First-principles data

- dissociative electron capture by gaseous GaBr<sub>2</sub>I to give GaBrI⁻ and atomic bromine: PBE0-D3(BJ)//ωB97X-D3(BJ) (remark: not checked against measurements) thermochemical threshold energy at 0 K 0.35 eV
- bond-breaking step RuO<sub>3</sub>* → RuO<sub>2</sub>* + O* on carbon-precovered ruthenium (0001), 3.9 C nm⁻², lateral cell area: 1.02 nm²: rev-vdW-DF2 (remark: this method puts whole depositions too far uphill; the layer rearranges into a higher form than its reference, and a lower one may exist; an adsorbed state may be short-lived; the search may have missed a lower arrangement of the layer) reaction energy (each species adsorbed separately) -0.70 eV
- wurtzite AlN with Gd on 16.7% of the cation sites, (0001) film at -2% biaxial strain, one quasi-random Al40Gd8N48 cell, uniform polarization reversal through the layered hexagonal structure: DFT (PBEsol) (remark: not checked against measurements) switching barrier 518.0 meV per formula unit, energy of the reversed state relative to the start, with the dopants left in place 8.1 meV per formula unit
- Cu in Fm-3m, interstitial B paired with interstitial N, 108-atom host supercell, solutes separated by 1.37 Å, 3 host atoms adjacent to both, 6 copper atoms around B and 4 around N: r2SCAN meta-GGA (remark: not checked against measurements; the lone B has another site of nearly the same energy) binding energy (positive if they attract) 0.331 eV